Ni8As2P (space group C2/m)
functional: DFT-r2SCAN
permittivity at 633 nm (ε1): -4.1
permittivity at 633 nm (ε2): 19

cubic CrMnNiGa (space group #216)
functional: DFT-r2SCAN
states at the Fermi level per eV per atom of its element (Cr 3d): 0.97
states at the Fermi level per eV per atom of its element (Mn 3d): 0.25
states at the Fermi level per eV per atom of its element (Ni 3d): 0.84
states at the Fermi level per eV per atom of its element (Ga 4s): 0.022
states at the Fermi level per eV per atom of its element (Ga 4p): 0.25

monoclinic Ba2EuPoO6 (space group #12)
functional: DFT-r2SCAN
states at Fermi level with spin-orbit coupling: 0.20 per eV per atom

rhombohedral AuTi5N4 (space group #166)
functional: DFT-r2SCAN
remark: metallic, and in good metals electrons carry most of the heat
bulk over shear modulus: 1.90
longitudinal sound speed: 7.41 km/s
transverse sound speed: 4.12 km/s
mean sound speed: 4.59 km/s
Debye temperature: 613 K
minimum lattice thermal conductivity: 1.8 W/(m K)